Relaxed structures from a DFT study of these cases:
- a 2-atom Mn cluster on bare Si(100), with buckled dimers (p(2×2))
- a single Mn adatom on bare Si(100), with buckled dimers (p(2×2))
- a 3-atom Mn cluster on bare Si(100), with buckled dimers (p(2×2))
- a 4-atom Mn cluster on bare Si(100), with buckled dimers (p(2×2))
- a 5-atom Mn cluster on bare Si(100), with buckled dimers (p(2×2))
- a 6-atom Mn cluster on bare Si(100), with buckled dimers (p(2×2))

They can include metastable forms and reference structures, such as a clean host or a free molecule. Learned potentials proposed many of the starting structures, and made any amorphous part.

A slab (H16Mn6Si56, net moment 8 μB), relaxed in rev-vdW-DF2 with the first 32 atoms held:
78
Lattice="10.8715 0 0 0 10.8715 0 0 0 27.7" pbc="T T F"
H 0.814 0.798 2.007
H 6.227 0.815 2
H 1.92 1.904 2.007
H 7.338 1.927 2
H 3.515 3.532 2.007
H 8.969 3.509 2
H 4.622 4.638 2.007
H 10.08 4.621 2
H 6.25 6.233 2.007
H 0.791 6.251 2
H 7.356 7.34 2.007
H 1.903 7.362 2
H 3.533 8.945 2
H 8.951 8.968 2.007
H 4.644 10.056 2
H 10.057 10.074 2.007
Si 0 0 2.928
Si 5.436 0 2.928
Si 2.718 2.718 2.928
Si 8.154 2.718 2.928
Si 0 5.436 2.928
Si 5.436 5.436 2.928
Si 2.718 8.154 2.928
Si 8.154 8.154 2.928
Si 4.077 1.359 4.287
Si 9.513 1.359 4.287
Si 1.359 4.077 4.287
Si 6.795 4.077 4.287
Si 4.077 6.795 4.287
Si 9.513 6.795 4.287
Si 1.359 9.513 4.287
Si 6.795 9.513 4.287
Si 8.166 5.428 5.646
Si 2.697 5.45 5.644
Si 0.009 8.138 5.641
Si 8.134 0.026 5.651
Si 0.029 2.688 5.659
Si 5.436 2.706 5.657
Si 5.393 8.203 5.652
Si 2.757 10.845 5.676
Si 6.78 6.825 6.914
Si 9.507 9.509 6.939
Si 1.404 1.335 7.018
Si 4.04 4.065 6.961
Si 9.536 4.057 7.019
Si 6.75 1.336 7.085
Si 1.393 6.84 7.062
Si 4.095 9.533 7.158
Si 5.373 5.505 8.205
Si 8.068 8.228 8.255
Si 0.055 10.777 8.292
Si 2.731 2.719 8.382
Si 8.201 2.66 8.411
Si 0.061 5.404 8.396
Si 2.729 8.139 8.543
Si 5.468 0.016 8.61
Si 6.668 4.174 9.601
Si 9.401 6.896 9.612
Si 9.548 1.142 9.698
Si 4.181 6.739 9.796
Si 4.087 1.5 9.907
Si 1.391 4.022 9.865
Si 6.864 9.409 9.897
Si 1.296 9.51 9.866
Mn 9.182 4.419 9.986
Si 7.342 6.162 11.009
Si 2.266 0.463 11.075
Si 0.482 2.083 11.073
Si 3.285 4.956 11.126
Si 10.405 8.456 11.149
Si 8.654 10.33 11.227
Si 5.141 3.239 11.254
Si 5.678 7.852 11.294
Mn 1.235 6.097 11.8
Mn 7.529 3.846 11.941
Mn 9.463 6.299 11.969
Mn 9.042 1.777 12.107
Mn 10.363 4.082 12.052
